{"formula": "titanium gallium carbide (Ti₆Ga₂C)", "sg": "Fm3̄m", "xc": "AM05", "density of states within about 0.2 eV of the Fermi level [states/eV per atom]": 1.321, "spin polarisation near the Fermi level [%]": -16.54, "largest spin moment on one atom [μB]": 0.247}
{"formula": "Ag₂In₃ intermetallic", "sg": "P4/mbm", "case": "(100) slab, 11.2 Å film", "xc": "hybrid DFT (HSE06)", "density of states within about 0.2 eV of the Fermi level [states/eV per atom]": 0.300}
{"formula": "scandium palladium germanide (Sc₂Pd₂Ge)", "sg": "C2/c", "xc": "DFT-PBEsol", "density of states within about 0.2 eV of the Fermi level [states/eV per atom]": 0.519, "shear modulus (Hill average) [GPa]": 43.75, "Young's modulus (Hill average) [GPa]": 117.5, "Poisson's ratio (Hill average)": 0.343, "longitudinal speed of sound in a polycrystal [km/s]": 5.025, "transverse speed of sound in a polycrystal [km/s]": 2.459}
{"formula": "CuNi3Sn2Sb", "sg": "Cm", "xc": "DFT (r2SCAN)", "density of states within about 0.2 eV of the Fermi level [states/eV per atom]": 0.419, "shear modulus (Hill average) [GPa]": 47.02, "Young's modulus (Hill average) [GPa]": 123.8, "Poisson's ratio (Hill average)": 0.316, "longitudinal speed of sound in a polycrystal [km/s]": 4.529, "transverse speed of sound in a polycrystal [km/s]": 2.348}
{"formula": "Ta₂W₂Mo intermetallic", "sg": "R3̄m", "case": "(112̄0) slab, 9.0 Å film", "xc": "r2SCAN+SOC", "density of states within about 0.2 eV of the Fermi level [states/eV per atom]": 0.677}
{"formula": "NiFe2Se4", "sg": "C2/m", "xc": "DFT (r2SCAN)", "remark": "doubtful", "density of states within about 0.2 eV of the Fermi level [states/eV per atom]": 0.617, "spin polarisation near the Fermi level [%]": -12.60, "largest spin moment on one atom [μB]": 2.264}
{"formula": "Pd5Au2Zn2", "sg": "C2/m", "case": "(010) surface, 4.0 Å film", "xc": "hybrid DFT (HSE06)", "density of states within about 0.2 eV of the Fermi level [states/eV per atom]": 0.286}
{"formula": "CaMgBi", "case": "(100) film, about 9 Å thick (on the ordered crystal's own axes), with Ba for the outermost Ca", "xc": "PBEsol+D3(BJ)", "density of states within about 0.2 eV of the Fermi level [states/eV per atom]": 0.492}
{"formula": "CrSi2-type NbGe₂(0001) slab", "case": "11.3 Å film", "xc": "DFT-PBEsol", "density of states within about 0.2 eV of the Fermi level [states/eV per atom]": 0.771}
{"formula": "AgCu₃ intermetallic", "sg": "R3̄m", "xc": "BEEF-vdW", "density of states within about 0.2 eV of the Fermi level [states/eV per atom]": 0.284}
{"formula": "TiCoPtGa intermetallic", "case": "(100)-cut slab, about 10 Å thick, with In for the outermost Ga", "xc": "DFT (r2SCAN)", "density of states within about 0.2 eV of the Fermi level [states/eV per atom]": 0.660}
{"formula": "Ni₃Cu intermetallic", "sg": "P4/mmm", "case": "(110) slab, 3.5 Å film", "xc": "DFT (r2SCAN)", "density of states within about 0.2 eV of the Fermi level [states/eV per atom]": 1.200, "spin polarisation near the Fermi level [%]": -71.03, "largest spin moment on one atom [μB]": 0.860}
{"formula": "TiNi2Sn", "sg": "Fm-3m", "case": "(110) surface, 8.5 Å film", "xc": "DFT (r2SCAN)", "remark": "doubtful", "density of states within about 0.2 eV of the Fermi level [states/eV per atom]": 0.808}
{"formula": "neodymium rhodium germanide (NdRh₂Ge₂)", "sg": "I4/mmm", "case": "(100) slab, 6.2 Å film", "xc": "DFT-PBEsol", "remark": "doubtful", "density of states within about 0.2 eV of the Fermi level [states/eV per atom]": 1.851, "spin polarisation near the Fermi level [%]": 77.15}
{"formula": "LaYAl2", "sg": "P4/mmm", "case": "(110) surface, 5.2 Å film", "xc": "vdW-DF3-opt1", "density of states within about 0.2 eV of the Fermi level [states/eV per atom]": 0.821}
{"formula": "TiNbCN(110) slab", "sg": "I4₁md", "case": "9.2 Å film", "xc": "hybrid DFT (HSE06)", "density of states within about 0.2 eV of the Fermi level [states/eV per atom]": 0.214}
{"formula": "Mo2C", "sg": "Pnnm", "xc": "HISS+SOC", "density of states within about 0.2 eV of the Fermi level [states/eV per atom]": 0.435}
{"formula": "Ru₂Co₅ intermetallic", "case": "(0001)-cut slab, about 14 Å thick ({111} on the underlying cubic axes)", "xc": "DFT-PBEsol", "density of states within about 0.2 eV of the Fermi level [states/eV per atom]": 1.447, "spin polarisation near the Fermi level [%]": -35.34, "largest spin moment on one atom [μB]": 1.725}
{"formula": "Nb2Si", "sg": "I4/mcm", "case": "(101) surface, 9.8 Å film", "xc": "HSE12s", "density of states within about 0.2 eV of the Fermi level [states/eV per atom]": 0.636}
{"formula": "TiIn2", "sg": "Cmmm", "case": "(100) surface, 8.5 Å film", "xc": "DFT (r2SCAN)", "density of states within about 0.2 eV of the Fermi level [states/eV per atom]": 0.766}
{"formula": "ZrNi₂In₅ intermetallic", "sg": "I4/mmm", "xc": "mBEEF", "density of states within about 0.2 eV of the Fermi level [states/eV per atom]": 0.365}
{"formula": "Ta7V6", "sg": "R-3m", "case": "(10-11) surface, 8.6 Å film", "xc": "DFT-PBEsol", "density of states within about 0.2 eV of the Fermi level [states/eV per atom]": 1.292}
{"formula": "Sc₃SiSe₂(100) slab", "sg": "Immm", "case": "7.6 Å film", "xc": "r2SCAN+D3(BJ)-ATM+SOC", "density of states within about 0.2 eV of the Fermi level [states/eV per atom]": 0.495}
{"formula": "BaRhPt₂Ga₄ intermetallic", "sg": "R3̄m", "case": "(101̄0) slab, 6.1 Å film", "xc": "DFT-PBEsol", "density of states within about 0.2 eV of the Fermi level [states/eV per atom]": 0.599}
{"formula": "TaVCrC2", "sg": "R3m", "case": "(11-20) surface, 8.9 Å film", "xc": "DFT (r2SCAN)", "density of states within about 0.2 eV of the Fermi level [states/eV per atom]": 0.536, "spin polarisation near the Fermi level [%]": 17.45, "largest spin moment on one atom [μB]": 2.202}
{"formula": "InAu2Sb", "sg": "P-6m2", "case": "(11-20) surface, 8.6 Å film", "xc": "sX-LDA", "remark": "doubtful", "density of states within about 0.2 eV of the Fermi level [states/eV per atom]": 0.458}
{"formula": "scandium indium nitride (Sc₂InN)", "sg": "Cmcm", "xc": "DFT-PBEsol", "density of states within about 0.2 eV of the Fermi level [states/eV per atom]": 0.669, "shear modulus (Hill average) [GPa]": 74.32, "Young's modulus (Hill average) [GPa]": 181.2, "Poisson's ratio (Hill average)": 0.219, "longitudinal speed of sound in a polycrystal [km/s]": 6.110, "transverse speed of sound in a polycrystal [km/s]": 3.665}
{"formula": "Ti2C", "sg": "Pnma", "case": "(100) surface, 19.8 Å film", "xc": "BEEF-vdW", "density of states within about 0.2 eV of the Fermi level [states/eV per atom]": 0.798}
{"formula": "VPd intermetallic", "case": "(001)-cut slab, about 12 Å thick, with Ag for the outermost Pd", "xc": "hybrid DFT (HSE06)", "remark": "doubtful", "density of states within about 0.2 eV of the Fermi level [states/eV per atom]": 0.541}
{"formula": "Hf2NiSi2", "sg": "P4/mbm", "case": "(100) surface, 12.3 Å film", "xc": "mBEEF", "density of states within about 0.2 eV of the Fermi level [states/eV per atom]": 0.405}
{"formula": "NbCoAl", "sg": "Pnma", "case": "(010) surface, 5.8 Å film", "xc": "DFT (r2SCAN)", "density of states within about 0.2 eV of the Fermi level [states/eV per atom]": 0.753}
{"formula": "Ti₃Ir₂Zn₃ intermetallic", "sg": "P6̄2m", "case": "(101̄0) slab, 18.1 Å film", "xc": "DFT-PBEsol", "density of states within about 0.2 eV of the Fermi level [states/eV per atom]": 0.736}